First-principles data

| Compound | Symmetry | Method | Remark | Result |
|---|---|---|---|---|
| AgSbSe2 | R-3m | r2SCAN+rVV10 | - | magnetic moment 0.00 μB per atom |
| Au$_{3}$ScCl$_{6}$ | C2/m, #12 | r2SCAN+rVV10 | - | volume 23.8 Å³ per atom |
| strontium metaphosphate | C222$_{1}$, #20 | r²SCAN | - | magnetic moment 0.00 μB per atom |
| YCu$_{6}$O$_{8}$ | Fm-3m, #225 | r²SCAN | - | volume 13.1 Å³ per atom |
| Ce$_{2}$Mn$_{2}$Cu$_{15}$ | R-3m, #166 | GGA-PBE | - | volume 14.3 Å³ per atom |
| DyAgS$_{2}$ | P-3m1, #164 | vdW-DF3-opt2 | 4f moments left out | magnetic moment 0.00 μB per atom |
| Hf$_{2}$BeP$_{2}$ | P6$_{3}$/mmc, #194 | r²SCAN | - | magnetic moment 0.00 μB per atom |
| AlMoO$_{3}$ | P6$_{3}$/mmc, #194 | r2SCAN+U | - | magnetic moment 0.00 μB per atom |